Simulation summary

Zn<sub>7</sub>In<sub>2</sub>As<sub>2</sub>Se<sub>7</sub> (space group F222, no. 22) by r²SCAN -> ΔE<sub>f</sub> -0.72 eV/atom
Mg3Be8Al6Ge2N16 (space group P-3m1) by a search for surface states (r2SCAN) -> computed extent of unoccupied surface states into the band gap 0.00 eV, computed extension of filled surface states into the gap from the valence band edge 0.00 eV, computed combined extension of occupied and unoccupied surface states into the gap 0.00 eV
YCu<sub>2</sub>ScTe<sub>4</sub> (space group P2/m, no. 10) by HSEsol -> computed minimum direct band gap 1.17 eV, ρ 6.03 g/cm3, ΔE vs. competing phases 21 meV/atom
Ni2Pt3Hg2 (space group Cmmm), (100) surface, slab: large by r²SCAN -> O adsorption energy (r2SCAN) 2.30 eV, energy of adsorption of OOH (r²SCAN meta-GGA) 3.99 eV, E<sub>ads</sub>(O) − E<sub>ads</sub>(OOH) (r²SCAN) -1.69 eV